First-principles data

| compound | space group | case | method | remark | frequency of the lowest Γ-point optical mode (negative values denote imaginary frequencies) [cm-1] |
|---|---|---|---|---|---|
| Pd₂Si | I4/mmm | - | PET-OMat-S (machine-learned potential) | doubtful | 184.7 |
| H₂CdO₂ | P-3m1 | -2.4% biaxial strain in the (0001) plane, other dimensions held | LDA | - | 199.7 |